Simulation summary

crystal, space group, theory, remark, result
triclinic RbSb2Se4, "P-1, triclinic", r2SCAN+rVV10, -, density ρ 5.12 g/cm^3; decomposition energy ΔEd (compound minus competing phases) -15 meV atom⁻¹; cohesive energy Ec 3.05 eV atom⁻¹
FeCo3B4, Pm, DFT (r2SCAN), the magnetic order is undecided, maximum atomic magnetic moment μ_max 1.67 μB; magnetisation μ0M 0.20 T; magnitude of the spin polarization at the Fermi level 52 %; energy of the lowest non-ferromagnetic order relative to the ferromagnetic state 1 meV per magnetic atom
monoclinic CrGaO3, "C2/m, monoclinic", HSEsol, -, E_f -2.2 eV atom⁻¹
rhombohedral Al3Ni4Ge, "R3, rhombohedral", "r2SCAN, from the optical spectrum", -, Drude plasma frequency 4.08 eV